Relaxed structures from a DFT study of an ordered monolayer of the carboxylic acid C7H5F9O2 (R-COOH → RCOO* + H*, R = 1H,1H,2H,2H-perfluorohexyl, H* on a surface anion) on bare wurtzite ZnO(10-10)

They can include metastable forms, forms that only their symmetry keeps from distorting, and reference structures, such as a clean host or a free molecule. Many lattices were held, and may come from another functional. Learned potentials proposed many of the starting structures, and made any amorphous part.

A slab (7 C, 9 F, 5 H, 18 O and 16 Zn atoms), relaxed in rev-vdW-DF2 with the first 16 atoms held:
55
Lattice="-3.2257 5.1962 0 -3.2257 -5.1962 0 0 0 42" pbc="T T F"
O -4.84 1.972 1
O -1.615 1.972 1
Zn -4.844 0.163 1.344
Zn -1.618 0.163 1.344
Zn -3.227 -2.618 1.815
Zn -3.227 2.578 1.815
O -3.231 -0.655 1.964
O -3.231 4.541 1.964
O -3.223 -3.255 3.765
O -3.223 1.941 3.765
Zn -3.227 -0.017 3.878
Zn -3.227 5.179 3.878
Zn -4.836 2.556 4.675
Zn -1.61 2.556 4.675
O -4.839 -0.666 4.758
O -1.613 -0.666 4.758
Zn -4.845 -0.036 6.647
O -4.823 1.947 6.597
O -1.62 1.953 6.595
Zn -1.606 -0.029 6.652
Zn -3.223 -2.62 7.536
O -3.221 -0.629 7.618
Zn -3.22 2.527 7.616
O -3.23 4.515 7.598
O -3.214 -3.267 9.394
Zn -6.354 -0.049 9.471
Zn -3.335 -0.032 9.513
O -3.215 1.955 9.557
O -1.616 -0.669 10.407
Zn -4.873 2.511 10.433
Zn -4.769 -2.596 10.475
O -4.854 -0.685 10.497
H -1.588 -0.217 11.286
O -1.096 1.448 12.093
O -2.136 -3.153 12.295
C -3.156 -3.834 12.632
H -4.228 -0.311 13.324
H -3.525 4.631 13.46
C -3.022 -4.827 13.765
C -4.797 0.108 14.172
H -4.305 1.043 14.48
H -3.608 -4.433 14.613
F -2.583 -1.734 14.924
F -2.021 3.088 14.922
C -4.752 -0.872 15.324
C -3.327 -1.117 15.907
F -2.746 0.094 16.175
F -5.558 -0.436 16.356
F -4.228 2.426 16.839
F -3.8 -3.211 16.945
C -3.252 -1.985 17.206
C -1.814 -2.223 17.774
F -3.967 -1.385 18.2
F -1.272 -1.064 18.202
F -5.125 2.121 18.819

A slab (7 C, 9 F, 5 H, 18 O and 16 Zn atoms), relaxed in rev-vdW-DF2 with the first 16 atoms held:
55
Lattice="6.4513 0 0 0 5.1962 0 0 0 42" pbc="T T F"
O 1.611 1.972 1
O 4.837 1.972 1
Zn 1.607 0.163 1.344
Zn 4.833 0.163 1.344
Zn 3.224 2.578 1.815
Zn 6.45 2.578 1.815
O 3.22 4.541 1.964
O 6.446 4.541 1.964
O 0.003 1.941 3.765
O 3.228 1.941 3.765
Zn 3.225 5.179 3.878
Zn 6.45 5.179 3.878
Zn 1.616 2.556 4.675
Zn 4.841 2.556 4.675
O 1.612 4.53 4.758
O 4.838 4.53 4.758
O 1.645 1.946 6.599
O 4.813 1.951 6.594
Zn 1.631 5.157 6.649
Zn 4.823 5.167 6.648
Zn 0.002 2.549 7.516
Zn 3.231 2.549 7.633
O 3.235 4.542 7.643
O 6.445 4.534 7.568
O 0.003 1.921 9.385
Zn 0.095 5.145 9.444
Zn 3.121 5.158 9.536
O 3.24 1.948 9.565
Zn 1.563 2.609 10.441
O 4.842 4.476 10.444
Zn 4.905 2.47 10.466
O 1.585 4.525 10.472
H 4.895 4.949 11.311
O 5.338 1.431 12.127
O 1.101 1.93 12.275
C 0.071 1.296 12.638
H 2.035 4.502 13.267
H 5.998 4.628 13.538
C 0.172 0.307 13.777
C 1.608 5.088 14.098
H 2.238 0.78 14.25
H 6.151 0.786 14.652
F 3.549 2.945 14.872
F 0.888 3.097 15.198
C 1.633 4.258 15.362
C 3.062 3.822 15.816
F 3.873 4.928 15.815
F 1.05 4.955 16.398
F 5.215 1.954 16.758
F 2.389 2.03 17.229
C 3.167 3.153 17.225
C 4.606 2.737 17.678
F 5.368 3.829 17.893
F 2.704 4.017 18.175
F 4.508 2.042 18.833

A slab (7 C, 9 F, 5 H, 18 O and 16 Zn atoms), relaxed in rev-vdW-DF2 with the first 16 atoms held:
55
Lattice="-3.2257 5.1962 0 -3.2257 -5.1962 0 0 0 42" pbc="T T F"
O -4.84 1.972 1
O -1.615 1.972 1
Zn -4.844 0.163 1.344
Zn -1.618 0.163 1.344
Zn -3.227 -2.618 1.815
Zn -3.227 2.578 1.815
O -3.231 -0.655 1.964
O -3.231 4.541 1.964
O -3.223 -3.255 3.765
O -3.223 1.941 3.765
Zn -3.227 -0.017 3.878
Zn -3.227 5.179 3.878
Zn -4.836 2.556 4.675
Zn -1.61 2.556 4.675
O -4.839 -0.666 4.758
O -1.613 -0.666 4.758
Zn -4.828 -0.041 6.648
Zn -1.614 -0.026 6.649
O -4.849 1.943 6.596
O -1.601 1.956 6.6
Zn -3.229 2.572 7.541
Zn -3.222 -2.671 7.62
O -3.213 -0.682 7.594
O -3.228 4.565 7.616
O -3.234 1.926 9.402
Zn -3.308 -0.054 9.465
Zn -6.342 -0.035 9.51
O -3.221 -3.242 9.564
O -1.603 -0.687 10.414
O -4.815 -0.676 10.484
Zn -4.791 2.479 10.478
Zn -1.672 2.612 10.454
H -1.63 -0.218 11.282
O -2.106 1.491 12.096
O -4.306 2.012 12.348
C -3.246 1.391 12.682
H -3.853 -0.476 13.445
H -1.32 -0.388 13.671
C -3.342 0.422 13.844
C -1.974 0.068 14.431
H -4.015 0.852 14.6
H -1.468 0.975 14.796
F -2.617 -2.115 15.145
F -3.141 3.369 15.268
C -2.081 -0.911 15.579
C -3.919 3.979 16.231
F -2.925 -0.433 16.559
F -0.098 -0.028 16.556
F -4.456 1.863 17.179
F -1.651 2.299 17.242
C -3.921 3.078 17.504
C -2.514 2.822 18.144
F -1.466 -1.539 18.469
F -5.218 -1.229 18.632
F -2.66 1.942 19.16

A slab (14 C, 18 F, 10 H, 44 O and 40 Zn atoms), relaxed in rev-vdW-DF2 with the first 40 atoms held:
126
Lattice="-12.9026 5.1962 0 -3.2257 -5.1962 0 0 0 42" pbc="T T F"
O -8.066 -3.225 1
O -4.84 -3.225 1
O -14.517 1.971 1
O -11.291 1.972 1
O -8.066 1.972 1
Zn -14.521 0.163 1.344
Zn -11.295 0.163 1.344
Zn -8.07 0.163 1.344
Zn -4.844 0.163 1.344
Zn -1.618 0.163 1.344
Zn -6.453 -2.618 1.815
Zn -3.227 -2.618 1.815
Zn -12.904 2.578 1.815
Zn -9.678 2.578 1.815
Zn -6.453 2.578 1.815
O -12.908 -0.656 1.964
O -9.682 -0.656 1.964
O -6.457 -0.656 1.964
O -3.231 -0.656 1.964
O -12.908 4.541 1.964
O -6.449 -3.256 3.765
O -3.223 -3.256 3.765
O -12.9 1.941 3.765
O -9.674 1.941 3.765
O -6.449 1.941 3.765
Zn -12.903 -0.017 3.878
Zn -9.678 -0.017 3.878
Zn -6.452 -0.017 3.878
Zn -3.227 -0.017 3.878
Zn -12.903 5.179 3.878
Zn -8.061 -2.64 4.675
Zn -4.836 -2.64 4.675
Zn -14.513 2.556 4.675
Zn -11.287 2.556 4.675
Zn -8.061 2.556 4.675
O -11.29 -0.666 4.758
O -8.065 -0.666 4.758
O -4.839 -0.666 4.758
O -1.613 -0.666 4.758
O -11.29 4.53 4.758
O -4.843 -3.271 6.583
Zn -11.284 -0.031 6.65
Zn -8.073 -0.031 6.643
Zn -4.837 -0.022 6.645
O -8.045 1.949 6.594
O -14.496 1.957 6.623
O -11.286 1.952 6.587
O -4.853 1.955 6.59
Zn -1.598 -0.065 6.663
Zn -14.527 -0.035 6.663
Zn -6.459 -2.606 7.515
Zn -9.666 2.572 7.54
Zn -3.244 -2.683 7.562
O -9.68 -0.68 7.592
O -3.237 -0.694 7.581
O -12.895 -0.638 7.602
O -6.449 -0.621 7.611
Zn -6.448 2.53 7.619
Zn -12.862 2.566 7.596
O -12.901 4.554 7.659
O -6.463 -3.233 9.378
Zn -3.14 0.004 9.425
O -9.657 1.925 9.395
O -3.248 -3.258 9.517
Zn -9.582 -0.05 9.465
Zn -13.017 -0.05 9.498
Zn -6.572 -0.029 9.51
O -12.849 1.927 9.533
O -6.443 1.957 9.556
Zn -12.877 5.12 9.646
Zn -1.59 -2.477 10.149
Zn -4.888 -2.652 10.388
O -11.289 -0.675 10.391
O -4.831 -0.648 10.364
Zn -8.1 2.516 10.436
Zn -8.013 -2.59 10.494
O -8.084 -0.68 10.501
O -1.654 -0.628 10.485
Zn -11.198 2.59 10.507
O -11.278 4.492 10.494
H -11.264 -0.216 11.269
H -4.793 -0.208 11.251
O -10.729 1.384 12.082
O -4.338 1.401 12.079
O -5.45 -3.004 12.253
O -8.564 2.031 12.301
C -6.378 -3.813 12.578
C -9.557 1.295 12.603
H -0.932 -0.193 12.765
H -9.612 -0.749 13.141
H -3.373 -0.598 13.345
H -7.22 0.007 13.386
C -9.366 0.206 13.638
C -2.846 0.33 13.62
C -1.339 0.108 13.743
F -11.791 3.91 13.709
H -4.064 -4.157 14.049
C -7.947 0.167 14.2
F -1.493 -2.199 14.35
H -10.118 0.341 14.431
F -8.058 -2.175 14.62
H -3.287 0.665 14.575
C -0.998 -0.962 14.749
H -7.692 1.12 14.687
F -5.496 -1.393 14.779
C -12.362 4.081 14.946
C -7.782 -0.948 15.208
F -12.044 1.73 15.17
F -9.58 3.192 15.213
F -15.11 0.057 15.476
C -6.342 -1.022 15.8
C -11.884 2.904 15.854
F -1.563 -0.685 15.978
F -5.979 0.234 16.213
F -8.667 -0.81 16.261
C -10.383 2.991 16.291
F -3.985 -2.918 16.394
F -6.686 -3.212 16.707
F -10.027 1.82 16.869
C -6.127 -1.997 17
F -12.63 2.848 16.994
F -10.182 3.986 17.174
C -4.633 -2.258 17.381
F -3.993 -1.093 17.623
F -6.743 -1.484 18.102
F -4.597 -3.017 18.498

A slab (14 C, 18 F, 10 H, 44 O and 40 Zn atoms), relaxed in rev-vdW-DF2 with the first 40 atoms held:
126
Lattice="3.2257 10.3924 0 -6.4513 5.1962 0 0 0 42" pbc="T T F"
O -1.615 1.972 1
O -4.84 7.168 1
O -1.615 7.168 1
O 1.611 7.168 1
O -1.615 12.364 1
Zn -4.844 5.359 1.344
Zn -1.618 5.359 1.344
Zn 1.607 5.359 1.344
Zn -1.618 10.555 1.344
Zn 1.607 10.555 1.344
Zn -0.001 2.578 1.815
Zn -3.227 7.774 1.815
Zn -0.001 7.774 1.815
Zn -3.227 12.97 1.815
Zn -0.001 12.97 1.815
O -3.231 4.541 1.964
O -0.005 4.541 1.964
O -3.231 9.737 1.964
O -0.005 9.737 1.964
O -3.231 14.933 1.964
O 0.003 1.941 3.765
O -3.223 7.137 3.765
O 0.003 7.137 3.765
O -3.223 12.333 3.765
O 0.003 12.333 3.765
Zn -3.227 5.179 3.878
Zn -0.001 5.179 3.878
Zn -3.227 10.376 3.878
Zn -0.001 10.376 3.878
Zn -3.227 15.572 3.878
Zn -1.61 2.556 4.675
Zn -4.836 7.752 4.675
Zn -1.61 7.752 4.675
Zn 1.616 7.752 4.675
Zn -1.61 12.948 4.675
O -4.839 4.53 4.758
O -1.613 4.53 4.758
O -4.839 9.726 4.758
O -1.613 9.726 4.758
O 1.612 9.726 4.758
O -1.634 1.951 6.59
Zn -4.838 5.153 6.647
O -4.846 7.134 6.582
O 1.606 7.147 6.583
O -1.606 7.153 6.632
Zn -4.837 10.366 6.642
O -1.589 12.328 6.589
Zn -1.615 5.161 6.652
Zn -1.593 10.341 6.669
Zn 1.583 10.359 6.655
Zn -0.012 2.565 7.536
Zn -3.215 12.949 7.521
O -3.234 4.532 7.61
O 0.011 4.553 7.605
Zn -3.258 7.73 7.567
Zn 0.033 7.773 7.593
O -3.238 9.711 7.589
Zn 0.001 12.92 7.622
O -3.23 14.931 7.576
O 0.002 9.755 7.673
O -0.036 1.948 9.402
Zn 3.076 10.367 9.443
O -3.21 12.31 9.382
Zn -3.146 5.145 9.494
Zn -0.072 5.144 9.498
O -3.301 7.139 9.524
O 0.075 7.118 9.518
Zn -3.154 10.347 9.458
O 0.014 12.355 9.549
Zn 0.038 10.345 9.665
Zn -1.601 7.851 10.135
O -4.865 4.525 10.385
Zn -1.642 12.895 10.415
Zn -1.586 2.675 10.463
O -1.615 4.592 10.472
Zn -4.942 7.645 10.505
Zn 1.711 7.805 10.476
O -4.834 9.651 10.458
O -1.635 9.708 10.45
O 1.644 9.702 10.519
H -4.922 4.943 11.278
H -4.801 10.136 11.319
O -4.228 11.844 12.084
O -5.463 6.598 12.155
O -1.211 1.975 12.287
O -2.028 12.382 12.293
H -1.368 9.736 12.54
C -3.065 11.717 12.616
C -0.197 1.326 12.667
F -0.62 7.126 12.663
F -3.114 7.91 13.121
F 0.157 4.561 13.289
H 2.161 9.958 13.404
C -1.712 9.771 13.59
H -5.029 4.403 13.659
H -3.867 10.1 13.715
C -2.945 10.689 13.719
C -0.419 0.363 13.816
F -2.456 5.417 13.885
C -0.999 7.305 13.979
C -2.129 8.379 13.994
H -0.879 10.104 14.225
C -5.59 4.977 14.413
C -0.277 4.808 14.547
H -1.019 0.889 14.576
C -1.383 5.909 14.573
F 0.079 7.784 14.669
H -2.926 11.225 14.679
H -4.927 5.774 14.783
F -0.795 3.663 15.051
F -0.855 12.975 15.077
F -3.573 13.461 15.156
F 0.775 5.172 15.314
F -2.705 8.381 15.252
C -2.669 14.431 15.561
F -1.717 6.068 15.886
C -1.399 13.709 16.106
F -3.722 4.281 16.466
F -0.321 10.818 16.644
F -3.255 15.097 16.62
F -2.678 11.962 17.163
C -1.577 12.757 17.332
F -2.416 2.089 17.535
C -0.359 11.801 17.578
F -1.752 13.511 18.453
F -0.486 11.227 18.792

A slab (14 C, 18 F, 10 H, 44 O and 40 Zn atoms), relaxed in rev-vdW-DF2 with the first 40 atoms held:
126
Lattice="-12.9026 5.1962 0 -3.2257 -5.1962 0 0 0 42" pbc="T T F"
O -8.066 -3.225 1
O -4.84 -3.225 1
O -14.517 1.971 1
O -11.291 1.972 1
O -8.066 1.972 1
Zn -14.521 0.163 1.344
Zn -11.295 0.163 1.344
Zn -8.07 0.163 1.344
Zn -4.844 0.163 1.344
Zn -1.618 0.163 1.344
Zn -6.453 -2.618 1.815
Zn -3.227 -2.618 1.815
Zn -12.904 2.578 1.815
Zn -9.678 2.578 1.815
Zn -6.453 2.578 1.815
O -12.908 -0.656 1.964
O -9.682 -0.656 1.964
O -6.457 -0.656 1.964
O -3.231 -0.656 1.964
O -12.908 4.541 1.964
O -6.449 -3.256 3.765
O -3.223 -3.256 3.765
O -12.9 1.941 3.765
O -9.674 1.941 3.765
O -6.449 1.941 3.765
Zn -12.903 -0.017 3.878
Zn -9.678 -0.017 3.878
Zn -6.452 -0.017 3.878
Zn -3.227 -0.017 3.878
Zn -12.903 5.179 3.878
Zn -8.061 -2.64 4.675
Zn -4.836 -2.64 4.675
Zn -14.513 2.556 4.675
Zn -11.287 2.556 4.675
Zn -8.061 2.556 4.675
O -11.29 -0.666 4.758
O -8.065 -0.666 4.758
O -4.839 -0.666 4.758
O -1.613 -0.666 4.758
O -11.29 4.53 4.758
O -4.823 -3.233 6.634
Zn -14.513 -0.023 6.647
Zn -11.292 -0.029 6.638
Zn -8.056 -0.025 6.644
O -4.838 1.918 6.585
O -14.517 1.959 6.589
O -11.277 1.951 6.592
O -8.068 1.952 6.588
Zn -4.825 -0.074 6.668
Zn -1.626 -0.029 6.662
Zn -12.899 2.583 7.535
Zn -6.448 2.581 7.522
Zn -6.477 -2.692 7.586
Zn -3.186 -2.626 7.609
O -12.904 -0.672 7.581
O -6.466 -0.7 7.589
O -9.67 -0.63 7.602
Zn -9.669 2.539 7.59
O -12.894 4.568 7.605
O -3.219 -0.638 7.662
Zn -12.788 -0.026 9.444
Zn -6.379 -0.009 9.435
O -12.882 1.944 9.395
O -6.464 1.954 9.389
O -3.165 -3.268 9.548
Zn -9.786 -0.033 9.494
Zn -0.116 -0.047 9.504
O -9.664 1.952 9.517
O -6.495 -3.251 9.554
Zn -3.191 -0.076 9.655
Zn -4.816 -2.488 10.156
O -8.067 -0.664 10.391
O -14.491 -0.632 10.371
Zn -11.303 2.559 10.38
Zn -8.143 -2.688 10.459
O -11.302 -0.676 10.48
O -1.595 -0.717 10.496
O -4.874 -0.63 10.461
Zn -14.414 2.574 10.539
Zn -8.028 2.609 10.463
H -14.445 -0.222 11.27
H -8.062 -0.199 11.264
O -7.664 1.468 12.109
O -13.862 1.385 12.153
O -11.765 2.236 12.267
O -5.541 2.225 12.337
H -5.207 -0.709 12.648
C -12.659 1.389 12.606
C -6.534 1.524 12.718
H -11.72 -0.436 12.849
F -4.15 -2.871 12.935
H -6.898 -1.207 12.895
F -6.22 -3.638 13.131
F -13.088 4.894 13.198
C -6.017 -0.775 13.396
C -12.187 0.299 13.536
F -2.259 -0.936 13.57
C -5.164 -3.127 13.84
H -10.758 4.274 13.831
C -6.35 0.631 13.932
C -1.152 -0.421 14.137
H -11.369 0.719 14.137
C -13.234 -0.374 14.422
C -5.621 -1.766 14.465
H -7.272 0.614 14.531
H -5.518 1.02 14.536
F -8.739 2.812 14.586
C -4.652 -4.232 14.811
H -13.762 0.364 15.047
F -13.624 3.913 15.09
F -4.589 -1.294 15.25
F -6.683 -2.027 15.311
C -12.545 -1.369 15.336
F -3.476 -3.82 15.376
F -11.303 2.585 15.688
F -2.346 0.763 15.796
F -11.523 -0.762 16.036
C -10.26 3.156 16.376
F -9.374 0.949 16.505
F -10.768 4.138 17.186
C -9.629 2.047 17.278
F -8.452 2.484 17.811
F -11.804 1.357 18.07
C -10.534 1.593 18.475
F -10.028 0.456 18.999
F -10.556 2.54 19.438

A slab (7 C, 9 F, 5 H, 26 O and 24 Zn atoms), relaxed in rev-vdW-DF2 with the first 24 atoms held:
71
Lattice="-6.4513 5.1962 0 -3.2257 -5.1962 0 0 0 42" pbc="T T F"
O -4.84 -3.225 1
O -8.066 1.972 1
O -4.84 1.972 1
Zn -8.07 0.163 1.344
Zn -4.844 0.163 1.344
Zn -1.618 0.163 1.344
Zn -3.227 -2.618 1.815
Zn -6.453 2.578 1.815
Zn -3.227 2.578 1.815
O -6.457 -0.655 1.964
O -3.231 -0.655 1.964
O -6.457 4.541 1.964
O -3.223 -3.256 3.765
O -6.449 1.941 3.765
O -3.223 1.941 3.765
Zn -6.452 -0.017 3.878
Zn -3.227 -0.017 3.878
Zn -6.452 5.179 3.878
Zn -4.836 -2.64 4.675
Zn -8.061 2.556 4.675
Zn -4.836 2.556 4.675
O -8.065 -0.666 4.758
O -4.839 -0.666 4.758
O -1.613 -0.666 4.758
O -4.84 -3.24 6.584
Zn -1.608 -0.021 6.642
O -8.066 1.917 6.579
O -4.827 1.961 6.623
Zn -8.055 -0.071 6.666
Zn -4.853 -0.029 6.659
Zn -3.219 -2.616 7.525
Zn -6.419 -2.624 7.587
O -3.216 -0.635 7.592
Zn -6.479 2.511 7.572
O -6.468 4.5 7.584
O -6.447 -0.639 7.653
O -3.226 -3.247 9.387
Zn -9.603 -0.012 9.435
Zn -3.337 -0.051 9.486
O -6.492 1.942 9.527
O -3.172 1.922 9.513
Zn -6.425 -0.071 9.642
Zn -4.819 2.696 10.138
O -1.606 -0.672 10.393
Zn -1.675 -2.692 10.451
Zn -4.773 -2.587 10.488
O -4.823 -0.685 10.491
O -8.096 -0.646 10.452
H -1.6 -0.217 11.269
O -4.338 -3.718 12.123
O -2.162 -3.1 12.328
C -3.198 -3.734 12.713
H -8.349 -0.768 12.653
F -4.003 2.336 12.944
H -6.804 3.902 12.901
F -3.226 -0.296 13.201
F -6.007 1.424 13.21
C -5.929 4.351 13.401
C -3.05 -4.633 13.929
F -5.173 -1.047 13.896
C -4.977 2.033 13.877
C -4.049 -0.405 14.269
H -0.757 0.55 14.509
H -8.679 0.947 14.55
C -5.513 3.378 14.479
C -4.358 1.005 14.876
F -3.422 -1.153 15.212
F -7.744 -1.297 15.282
F -3.175 1.503 15.347
F -6.579 3.074 15.306
F -5.211 0.816 15.922

A slab (7 C, 9 F, 5 H, 26 O and 24 Zn atoms), relaxed in rev-vdW-DF2 with the first 24 atoms held:
71
Lattice="9.677 0 0 0 5.1962 0 0 0 42" pbc="T T F"
O 1.611 1.972 1
O 4.837 1.972 1
O 8.062 1.972 1
Zn 1.607 0.163 1.344
Zn 4.833 0.163 1.344
Zn 8.059 0.163 1.344
Zn 3.224 2.578 1.815
Zn 6.45 2.578 1.815
Zn 9.676 2.578 1.815
O 3.22 4.541 1.964
O 6.446 4.541 1.964
O 9.671 4.541 1.964
O 0.003 1.941 3.765
O 3.228 1.941 3.765
O 6.454 1.941 3.765
Zn -0.001 5.179 3.878
Zn 3.225 5.179 3.878
Zn 6.45 5.179 3.878
Zn 1.616 2.556 4.675
Zn 4.841 2.556 4.675
Zn 8.067 2.556 4.675
O 1.612 4.53 4.758
O 4.838 4.53 4.758
O 8.064 4.53 4.758
O 1.587 1.94 6.579
O 4.854 1.935 6.585
O 8.072 1.947 6.625
Zn 1.592 5.16 6.641
Zn 4.868 5.146 6.66
Zn 8.056 5.151 6.67
Zn 3.219 2.546 7.511
O 3.211 4.526 7.548
Zn 0.017 2.546 7.593
Zn 6.438 2.555 7.585
O 0.007 4.535 7.639
O 6.461 4.54 7.644
O 3.188 1.915 9.372
Zn 3.305 5.145 9.418
O 0.041 1.933 9.545
O 6.418 1.936 9.515
Zn 9.6 5.148 9.529
Zn 6.438 5.139 9.624
Zn 8.048 2.699 10.192
Zn 4.766 2.639 10.363
O 4.8 4.549 10.42
Zn 1.685 2.445 10.525
O 1.618 4.44 10.45
O 8.069 4.548 10.502
H 1.683 4.918 11.318
O 2.107 1.306 12.144
O 4.194 2.156 12.23
C 3.318 1.329 12.607
H 5.334 4.645 12.577
F 7.162 2.998 13.295
H 5.769 0.899 13.502
C 5.182 5.167 13.537
H 3.049 4.633 13.605
C 3.698 0.322 13.68
F 7.915 5.003 13.892
F 9.582 2.095 13.998
C 7.224 3.905 14.333
H 3.494 0.796 14.658
C 5.75 4.335 14.656
F 5.023 3.177 14.881
F 0.592 3.998 14.85
C 9.533 2.885 15.093
C 8.06 3.26 15.479
F 5.738 5.031 15.849
F 7.44 2.117 15.89
F 0.42 2.22 16.126
F 8.146 4.126 16.53

A slab (7 C, 9 F, 5 H, 26 O and 24 Zn atoms), relaxed in rev-vdW-DF2 with the first 24 atoms held:
71
Lattice="-6.4513 5.1962 0 -3.2257 -5.1962 0 0 0 42" pbc="T T F"
O -4.84 -3.225 1
O -8.066 1.972 1
O -4.84 1.972 1
Zn -8.07 0.163 1.344
Zn -4.844 0.163 1.344
Zn -1.618 0.163 1.344
Zn -3.227 -2.618 1.815
Zn -6.453 2.578 1.815
Zn -3.227 2.578 1.815
O -6.457 -0.655 1.964
O -3.231 -0.655 1.964
O -6.457 4.541 1.964
O -3.223 -3.256 3.765
O -6.449 1.941 3.765
O -3.223 1.941 3.765
Zn -6.452 -0.017 3.878
Zn -3.227 -0.017 3.878
Zn -6.452 5.179 3.878
Zn -4.836 -2.64 4.675
Zn -8.061 2.556 4.675
Zn -4.836 2.556 4.675
O -8.065 -0.666 4.758
O -4.839 -0.666 4.758
O -1.613 -0.666 4.758
O -4.844 -3.261 6.58
Zn -4.846 -0.018 6.645
O -8.061 1.929 6.584
O -4.844 1.965 6.621
Zn -8.066 -0.058 6.665
Zn -1.598 -0.049 6.66
Zn -3.227 -2.648 7.542
O -6.434 -0.658 7.632
O -3.241 -0.654 7.586
Zn -6.486 2.556 7.58
Zn -3.2 2.551 7.563
O -6.446 4.531 7.619
O -3.231 -3.251 9.405
Zn -3.125 -0.085 9.477
Zn -6.536 -0.024 9.52
O -6.505 1.935 9.522
O -3.204 1.915 9.5
Zn -6.445 5.154 9.573
Zn -4.852 2.7 10.121
O -4.839 -0.708 10.439
O -1.597 -0.644 10.45
Zn -4.797 -2.777 10.479
Zn -1.693 -2.554 10.476
O -8.058 -0.666 10.474
H -4.789 -0.419 11.373
O -2.173 -3.272 12.267
O -4.449 -3.26 12.35
H -8.442 -0.615 12.742
C -3.29 -3.598 12.78
H -6.909 4.058 12.844
F -4.09 2.52 13.027
F -3.556 -0.184 13.185
F -6.033 1.483 13.221
C -6.071 4.475 13.429
C -5.074 2.171 13.927
C -3.222 -4.527 13.98
F -5.334 -0.919 14.255
C -4.176 -0.246 14.4
H -0.959 0.649 14.508
C -5.715 3.477 14.503
H -8.885 1.031 14.658
C -4.426 1.193 14.961
F -3.377 -0.933 15.243
F -6.828 3.107 15.235
F -8.024 -1.198 15.402
F -3.221 1.695 15.355
F -5.23 1.063 16.054
